First-principles data

At the r2SCAN+rVV10 level, an F atom (bonded to Hf of the surface) of reacted F2 (split into 2 × F (on Hf)) on ($\bar{1}$11) face of monoclinic-phase HfO$_{2}$ hydroxylated to 2.3 terminal and 2.3 bridging OH nm⁻² with 2.3 coadsorbed H$_{2}$O nm⁻² (surface coverage 0.76 nm⁻²) (remark: other products may be lower) shows a bond length F-Hf (to the surface) of 1.93 Å and a height above the adsorbate-free surface's top heavy atom of 0.3 Å.